[rev-vdW-DF2] AlN(10-10), clean surface, band of the symmetric Si-C stretch of CH3 bonded to Si (mixed with the Al-N stretch of N bonded to three Al and Si; skeletal bend at Al bonded to four N; the higher in wavenumber of 2 such; one mode per cell) at the reacting site after the step SiMe3(NMe2) → SiMe3* + NMe2*, cell covering 0.9 square nanometres (remark: the product may have lower forms; less sure, as it couples to atoms that were held): harmonic wavenumber = 663 cm-1